First-principles data

Task: estimate the DFT (r2SCAN) result for zirconium diffusion along the coincidence-site-lattice interface between rhodium (111) and titanium-terminated TiN(111) (matched at 16:13 surface cells, rotated by 13.9°, TiN strained by -0.4% and -0.4%) (remark: this method missed its lab check; an idealized interface).
Answer: substitutional zirconium energy relative to the most stable zirconium state there 0.00 eV